First-principles data

mikasaite (Fe₂S₃O₁₂), +1% biaxial strain in the (0001) plane by PBEsol -> strain along the (0001) plane normal -0.922 %
germanium monotelluride, nanosheet, -3% biaxial strain in its plane by SCAN -> electron affinity (EA) 3.60 eV
PbSnSe₂Te (space group R3m, rhombohedral) by r2SCAN+rVV10 (remark: doubtful: it includes the strain energy of another functional's geometry) -> E_f -0.36 eV per atom
ZnSnO3 (space group R3c) by r²SCAN (remark: without LO-TO splitting) -> highest-frequency Γ mode without LO–TO splitting 700 cm^-1
WMo₃S₆Se₂ (space group P3m1, trigonal), +4.5% biaxial strain in the (0001) plane, other dimensions held by PBE+D3(BJ) -> mean nearest-neighbour distance 2.458 angstrom, shortest S–neighbor distance in the first coordination shell 2.432 angstrom, longest S–neighbour distance in the first coordination sphere 2.448 angstrom
cobalt distannide (space group I4/mcm, tetragonal), +3% biaxial strain in the (001) plane by PBE -> lowest optical phonon frequency at Γ (imaginary shown as negative) 80.76 cm^-1
zinc(II) oxide (space group P4/mmm, tetragonal) by rev-vdW-DF2 -> lattice parameter a 2.841 angstrom, density ρ 4.691 g/cm³, mean nearest-neighbour distance 2.009 angstrom, shortest O–neighbor distance in the first coordination shell 2.009 angstrom, longest O–neighbour distance in the first coordination sphere 2.009 angstrom; vs measured: ZnO (zincite, P63mc): density = 5.68 g/cm³ (specific gravity)
thortveitite-type YDS, +0.5% uniaxial strain along [010] by MACE-MPA-0 (machine-learned potential) -> strain energy Es 0.104 meV per atom, axial stress under uniaxial loading (tensile positive) 0.497 GPa